Simulation summary

Sn3PtS7Se in R3m, +0.5% uniaxial strain along [0001] by GGA-PBEsol -> harmonic mean of the directional hole effective masses 0.876 m_e, elastic strain energy 0.167 meV per atom, uniaxial stress (tension positive) 0.468 GPa
orthorhombic ordered PbZr0.5Ti0.5O3 in Pmm2, +2% strain applied along the [001] axis by LDA (remark: doubtful) -> harmonic mean of the directional hole effective masses 0.540 m_e